DFT results

1. tetragonal V₂PdAg (P4/mmm): PET-OMat-S (machine-learned potential) single-crystal elastic constant C44 90.57 GPa, Poisson's ratio (Voigt–Reuss–Hill average) 0.327
2. Pt (platinum): DFT (PBEsol) single-crystal elastic constant C44 78.57 GPa, Poisson's ratio (Voigt–Reuss–Hill average) 0.394, aggregate compressional wave velocity V_P 4.201 km s⁻¹, polycrystalline transverse sound velocity 1.756 km s⁻¹, Debye temperature from elastic constants 240.0 K; vs measured: C44 76.5 GPa (fcc), Poisson's ratio 0.377 (cast), longitudinal speed of sound 4.08 km/s (ultrasonic), transverse speed of sound 1730 m/s (293 K), Debye temperature 233 K (approximate value)
3. rhombohedral PbBi₃Fe₃TiO₁₂ (R3): MACE-MPA-0 (machine-learned potential) single-crystal elastic constant C44 31.46 GPa, Poisson's ratio (Voigt–Reuss–Hill average) 0.306, aggregate compressional wave velocity V_P 4.314 km s⁻¹, polycrystalline transverse sound velocity 2.280 km s⁻¹, Debye temperature from elastic constants 321.6 K
4. rhombohedral In₂Ga₃Al₂Sb₇ (R3m): PET-OMat-S (machine-learned potential) single-crystal elastic constant C44 20.88 GPa, Poisson's ratio (Voigt–Reuss–Hill average) 0.264, H_V (empirical estimate) 3.483 GPa, aggregate compressional wave velocity V_P 3.793 km s⁻¹, polycrystalline transverse sound velocity 2.149 km s⁻¹, Debye temperature from elastic constants 224.2 K
5. rhombohedral B₅P₂AsSb₂ (R3m), R3m order with 12% unlike pairs: PET-OMAD-S (machine-learned potential) single-crystal elastic constant C44 81.66 GPa, highest zone-center phonon frequency of the computed cell 766.3 cm^-1, energy measured from that of the R3m ordering with an unlike-pair fraction of 25% 1.574 meV/atom, Poisson's ratio (Voigt–Reuss–Hill average) 0.211, H_V (empirical estimate) 13.96 GPa, aggregate compressional wave velocity V_P 7.092 km s⁻¹
6. cubic TaAg₃ (Fm3̄m): PET-OMAD-S (machine-learned potential) single-crystal elastic constant C44 91.81 GPa, Poisson's ratio (Voigt–Reuss–Hill average) 0.410
7. Al4GaP5 (I-4): PET-MAD-S 1.6 (machine-learned potential) single-crystal elastic constant C44 62.42 GPa, Poisson's ratio (Voigt–Reuss–Hill average) 0.250, H_V (empirical estimate) 7.226 GPa, aggregate compressional wave velocity V_P 7.294 km s⁻¹, polycrystalline transverse sound velocity 4.212 km s⁻¹, Debye temperature from elastic constants 508.9 K
8. hexagonal YRu (P6₃/mmc): PET-OMat-S (machine-learned potential) single-crystal elastic constant C44 35.88 GPa, Poisson's ratio (Voigt–Reuss–Hill average) 0.315, aggregate compressional wave velocity V_P 4.633 km s⁻¹, polycrystalline transverse sound velocity 2.406 km s⁻¹, Debye temperature from elastic constants 281.2 K
9. trigonal Pb₅CdSeTe₅ (P3m1): GFN1-xTB (tight binding) single-crystal elastic constant C44 37.60 GPa, Poisson's ratio (Voigt–Reuss–Hill average) 0.357, aggregate compressional wave velocity V_P 3.536 km s⁻¹, polycrystalline transverse sound velocity 1.665 km s⁻¹, Debye temperature from elastic constants 181.0 K
10. trigonal V₂Mn (P3̄m1): PET-OMat-S (machine-learned potential) single-crystal elastic constant C44 93.27 GPa, Poisson's ratio (Voigt–Reuss–Hill average) 0.353, aggregate compressional wave velocity V_P 6.545 km s⁻¹, polycrystalline transverse sound velocity 3.117 km s⁻¹, Debye temperature from elastic constants 452.1 K
11. MgLaNi2Sn2 (P-3m1): MACE-MPA-0 (machine-learned potential) single-crystal elastic constant C44 43.26 GPa, Poisson's ratio (Voigt–Reuss–Hill average) 0.278, aggregate compressional wave velocity V_P 4.286 km s⁻¹, polycrystalline transverse sound velocity 2.376 km s⁻¹, Debye temperature from elastic constants 286.3 K
12. rhombohedral CaLaIr₃Rh (R3̄m): PET-MAD-S 1.6 (machine-learned potential) single-crystal elastic constant C44 49.27 GPa, Poisson's ratio (Voigt–Reuss–Hill average) 0.349, aggregate compressional wave velocity V_P 4.175 km s⁻¹, polycrystalline transverse sound velocity 2.008 km s⁻¹, Debye temperature from elastic constants 254.4 K
13. RbBe4As3 (P4/mmm): PET-OMAD-S (machine-learned potential) single-crystal elastic constant C44 30.28 GPa, Poisson's ratio (Voigt–Reuss–Hill average) 0.218, aggregate compressional wave velocity V_P 4.800 km s⁻¹, polycrystalline transverse sound velocity 2.884 km s⁻¹, Debye temperature from elastic constants 365.9 K
14. hexagonal Hf₆HgBi₂ (P6̄2m): SevenNet-l3i5 (machine-learned potential) (remark: doubtful: it relaxed to a cell whose proportions differ from the given one's by over 8%) single-crystal elastic constant C44 42.52 GPa, Poisson's ratio (Voigt–Reuss–Hill average) 0.398, aggregate compressional wave velocity V_P 3.300 km s⁻¹, polycrystalline transverse sound velocity 1.359 km s⁻¹, Debye temperature from elastic constants 161.5 K
15. Ni8Mg (I4/mmm): EAM (force field) single-crystal elastic constant C44 69.31 GPa, Poisson's ratio (Voigt–Reuss–Hill average) 0.342, aggregate compressional wave velocity V_P 4.967 km s⁻¹, polycrystalline transverse sound velocity 2.436 km s⁻¹, Debye temperature from elastic constants 351.2 K
16. Zr5B4 (R-3m): MACE-MPA-0 (machine-learned potential) single-crystal elastic constant C44 54.98 GPa, Poisson's ratio (Voigt–Reuss–Hill average) 0.307, aggregate compressional wave velocity V_P 5.770 km s⁻¹, polycrystalline transverse sound velocity 3.048 km s⁻¹, Debye temperature from elastic constants 401.9 K
17. rhombohedral Fe₂Co₂Si (R3̄m): PET-OMat-S (machine-learned potential) single-crystal elastic constant C44 81.50 GPa, Poisson's ratio (Voigt–Reuss–Hill average) 0.300, aggregate compressional wave velocity V_P 6.323 km s⁻¹, polycrystalline transverse sound velocity 3.378 km s⁻¹, Debye temperature from elastic constants 503.6 K
18. CrCo3 (I4/mmm): SevenNet-0 (machine-learned potential) single-crystal elastic constant C44 95.56 GPa, Poisson's ratio (Voigt–Reuss–Hill average) 0.362, aggregate compressional wave velocity V_P 5.280 km s⁻¹, polycrystalline transverse sound velocity 2.455 km s⁻¹, Debye temperature from elastic constants 373.3 K
19. tetragonal RbMg₄PAs₂ (P4/mmm): MACE-MPA-0 (machine-learned potential) single-crystal elastic constant C44 7.33 GPa, Poisson's ratio (Voigt–Reuss–Hill average) 0.249, aggregate compressional wave velocity V_P 3.821 km s⁻¹, polycrystalline transverse sound velocity 2.208 km s⁻¹, Debye temperature from elastic constants 247.9 K
20. Mg3Zn5S6Te2 (P3m1): PET-OMAD-S (machine-learned potential) single-crystal elastic constant C44 16.90 GPa, Poisson's ratio (Voigt–Reuss–Hill average) 0.338, aggregate compressional wave velocity V_P 4.716 km s⁻¹, polycrystalline transverse sound velocity 2.335 km s⁻¹, Debye temperature from elastic constants 275.9 K
21. rhombohedral Mg₂ScN (R3̄m): r2SCAN meta-GGA single-crystal elastic constant C44 14.71 GPa, Poisson's ratio (Voigt–Reuss–Hill average) 0.321, aggregate compressional wave velocity V_P 6.189 km s⁻¹, polycrystalline transverse sound velocity 3.180 km s⁻¹, Debye temperature from elastic constants 407.8 K
22. cubic Ni₇Al (Fm3̄m): r2SCAN meta-GGA single-crystal elastic constant C44 139.6 GPa, largest single-site spin moment (m_max) 0.792 μ_B, Poisson's ratio (Voigt–Reuss–Hill average) 0.296, aggregate compressional wave velocity V_P 6.253 km s⁻¹, polycrystalline transverse sound velocity 3.365 km s⁻¹, Debye temperature from elastic constants 506.8 K
23. tetragonal Ir₂PtAl₃ (P4/mmm): SevenNet-l3i5 (machine-learned potential) single-crystal elastic constant C44 48.69 GPa, Poisson's ratio (Voigt–Reuss–Hill average) 0.398, aggregate compressional wave velocity V_P 4.708 km s⁻¹, polycrystalline transverse sound velocity 1.937 km s⁻¹, Debye temperature from elastic constants 269.4 K
24. tetragonal HfGeS₄ (I4₁/a): SevenNet-l3i5 (machine-learned potential) single-crystal elastic constant C44 26.91 GPa, Poisson's ratio (Voigt–Reuss–Hill average) 0.351, aggregate compressional wave velocity V_P 5.040 km s⁻¹, polycrystalline transverse sound velocity 2.413 km s⁻¹, Debye temperature from elastic constants 299.0 K